First-principles data

Q: What does MACE-MPA-0 (machine-learned potential) give for Nb4P5 in I4/m?
A: The compression modulus is 116 GPa.

Q: What does PET-OMat-S (machine-learned potential) give for W2TiSi2C5 in P3m1?
A: The compression modulus is 197 GPa.

Task: estimate the DFT (PBEsol) result for AgAuPbO2 in C2/c.
Answer: compression modulus 55 GPa

Q: What does r2SCAN meta-GGA give for MgHf3Pt2 in P4/mmm?
A: The compression modulus is 141 GPa.